Task: estimate the hybrid DFT (HSE06) result for the (112̄0) rhombohedral Ga₄N₃P surface in R3m, no. 160 (5.0 Å film).
Answer: valence band maximum below the vacuum level 5.62 eV